DFT results

1. gaseous Ga(allyl)2, name: bis(allyl)gallium: B2GP-PLYP-D3(BJ)//ωB97X-D3(BJ) (remark: not checked against measurements) vertical IE 6.63 eV, IE_ad 5.92 eV, EA_v 1.14 eV, adiabatic electron affinity Eea 1.58 eV, VDE (anion) 1.84 eV